Calculated properties

VO [Pmmn], temperature: 300
functional: HSE06
share of the heat-carrying phonons' scattering that is by four-phonon collisions at 300 K by the Boltzmann equation in HSE06: 6.4 %
free path beyond which half of the heat is carried at 300 K by the Boltzmann equation in HSE06: 69.8 nm

Mn₆TeO₁₂ [R-3], temperature: 300
functional: HSE06
share of the heat-carrying phonons' scattering that is by four-phonon collisions at 300 K by the Boltzmann equation in HSE06: 15.8 %
free path beyond which half of the heat is carried at 300 K by the Boltzmann equation in HSE06: 39.7 nm

WOF₂ [I4/m], temperature: 300
functional: HSE06
share of the heat-carrying phonons' scattering that is by four-phonon collisions at 300 K by the Boltzmann equation in HSE06: 13.6 %
free path beyond which half of the heat is carried at 300 K by the Boltzmann equation in HSE06: 20.7 nm

OsCuF₆ [P-1], temperature: 300
functional: HSE06
share of the heat-carrying phonons' scattering that is by four-phonon collisions at 300 K by the Boltzmann equation in HSE06: 20.5 %
free path beyond which half of the heat is carried at 300 K by the Boltzmann equation in HSE06: 16.2 nm

Be₄B₆O₁₂S [I-43m], temperature: 300
functional: HSE06
share of the heat-carrying phonons' scattering that is by four-phonon collisions at 300 K by the Boltzmann equation in HSE06: 2.1 %

VCrRbO₃F₃ [P2₁/m], temperature: 300
functional: HSE06
share of the heat-carrying phonons' scattering that is by four-phonon collisions at 300 K by the Boltzmann equation in HSE06: 13.3 %
free path beyond which half of the heat is carried at 300 K by the Boltzmann equation in HSE06: 1.4 nm

VSnMgO₃F₃ [P2₁], temperature: 300
functional: HSE06
share of the heat-carrying phonons' scattering that is by four-phonon collisions at 300 K by the Boltzmann equation in HSE06: 4.3 %
free path beyond which half of the heat is carried at 300 K by the Boltzmann equation in HSE06: 21.3 nm